{"formula": "WMo3S8", "sg": "P63/mmc", "case": "temperature: 300", "xc": "HSE06+D3", "lattice thermal conductivity along c at 300 K by the Boltzmann equation in HSE06 [W/(m K)]": 7.13}
{"formula": "Li2YScGe2 (lithium yttrium scandium germanide)", "sg": "#115", "case": "temperature: 300", "xc": "HSE06 hybrid DFT", "lattice thermal conductivity along c at 300 K by the Boltzmann equation in HSE06 [W/(m K)]": 7.88, "rise in the lattice thermal conductivity in HSE06 at 300 K with one isotope of each element [%]": 3.8}
{"formula": "CdBe4Te5 (cadmium beryllium telluride)", "sg": "#119", "case": "temperature: 300", "xc": "HSE06 hybrid DFT", "lattice thermal conductivity along c at 300 K by the Boltzmann equation in HSE06 [W/(m K)]": 5.95}
{"formula": "RuSeS", "sg": "#198", "case": "temperature: 300", "xc": "HSE06 hybrid DFT", "lattice thermal conductivity along c at 300 K by the Boltzmann equation in HSE06 [W/(m K)]": 30.88}
{"formula": "ordered Ga0.5Al1.5O3", "sg": "#146", "case": "temperature: 300", "xc": "HSE06 hybrid DFT", "lattice thermal conductivity along c at 300 K by the Boltzmann equation in HSE06 [W/(m K)]": 19.32}
{"formula": "rutile HfO2", "case": "temperature: 300, grain: 20", "xc": "HSE06 hybrid DFT", "lattice thermal conductivity along c at 300 K by the Boltzmann equation in HSE06 [W/(m K)]": 36.36, "experiment": "HfO2 (phase not stated): thermal conductivity = 1.73 W/(m K) (ceramic, density 9.0 g/cm3)"}
{"formula": "Sc2O3 (scandium oxide)", "sg": "#167", "case": "temperature: 300", "xc": "HSE06 hybrid DFT", "lattice thermal conductivity along c at 300 K by the Boltzmann equation in HSE06 [W/(m K)]": 15.81, "experiment": "Sc2O3 (bixbyite, Ia-3): thermal conductivity = 17 W/(m K) (298 K)"}
{"formula": "ordered Ba0.5Ca0.5SnTeO6", "sg": "#149", "case": "temperature: 300", "xc": "HSE06 hybrid DFT", "lattice thermal conductivity along c at 300 K by the Boltzmann equation in HSE06 [W/(m K)]": 2.20}
{"formula": "Be4WO7 (beryllium tungsten oxide)", "sg": "#216", "case": "temperature: 300", "xc": "HSE06 hybrid DFT", "lattice thermal conductivity along c at 300 K by the Boltzmann equation in HSE06 [W/(m K)]": 40.30}
{"formula": "LuN", "sg": "Fm-3m", "case": "temperature: 300", "xc": "HSE06 hybrid DFT", "lattice thermal conductivity along c at 300 K by the Boltzmann equation in HSE06 [W/(m K)]": 30.40}
{"formula": "ordered Ge0.75Si0.25O2", "sg": "#65", "case": "temperature: 300", "xc": "HSE06 hybrid DFT", "lattice thermal conductivity along c at 300 K by the Boltzmann equation in HSE06 [W/(m K)]": 48.10}
{"formula": "AlWO4 (aluminum tungsten oxide)", "sg": "#12", "case": "temperature: 300", "xc": "HSE06 hybrid DFT", "lattice thermal conductivity along c at 300 K by the Boltzmann equation in HSE06 [W/(m K)]": 26.54}